We ran DD-r2SCAN on P on Si's site next to P on Si's site in Si2N2O (space group Cmc21) (in its lowest form at each charge) (remark: the pair may not be bound; not checked against measurements) and found that its transition level above valence band (+2/0) is 4.27 eV, its pressure coefficient of the transition level's height above the valence band (+2/0) is 44 meV/GPa and its pressure coefficient of the transition level's depth below the conduction band (+2/0) is 19 meV/GPa.
We ran r2SCAN+rVV10 on the reaction Se-Se + HBr → Se-Br + H-Se of one molecule with one Se-Se bond in GeSe2 glass (at one 2.34 Å bond picked for a low transition state and for a low product, with the attacked Se bonded to 1 Se and 1 Ge, and the leaving Se to 1 Se and 1 Ge at an angle of 101° to the bond, in the product) (remark: a learned potential made the glass) and found that its distance from the attacked Se to the leaving Se is 2.84 Å, its distance from the attacked Se to the molecule's Br is 2.45 Å, its distance from the molecule's Br to the transferred H is 5.51 Å and its distance from the leaving Se to the transferred H is 1.48 Å.
When the beryllium-fluorine pair (Be_Si–F_i) in 4H-SiC (4H polytype, charge 0, Cs symmetry, local vibrational mode: the only one) is calculated with HSE06 at r2SCAN's lattice (remark: may lie within the host's longitudinal optical band), the harmonic wavenumber is 1014 cm-1.
When the phosphorus-vacancy pair (P_Ge–Va_O) in alpha-quartz GeO2 (charge -1, C1 symmetry, local vibrational mode: the 7th highest of 7, in a phonon gap) is calculated with r²SCAN (remark: its lab check passed, but had no case like this), the harmonic wavenumber is 356 cm-1.